First-principles data

crystal; system; theory; enthalpy of formation [eV/atom]
GaSe; ultrathin sheet; r²SCAN; -0.66